Simulation summary

When the GaN(10-10) surface carrying 18.3 adsorbed hydrogen atoms per nm², with no adsorbates beforehand (lateral cell area of 0.99 nm²) is calculated with r2SCAN+rVV10 (remark: a rebuilt layer, which a real surface needn't reach), the mean Bader charge of added H bonded to 1 N is 0.38 e and the r(H-N), average bond length for added H atoms bonded to 1 N is 1.022 Å. When initially bare Ru(10-10), after adsorbing 13.1 Cl per nm² (0.92 nm² cell) is calculated with r2SCAN+rVV10 (remark: a rebuilt layer, which a real surface needn't reach; r2SCAN+rVV10's magnetism here may be an artefact), the mean Bader charge of added Cl bonded to 3 Ru is -0.41 e and the r(Cl-Ru), average bond length for added Cl atoms bonded to 3 Ru is 2.451 Å.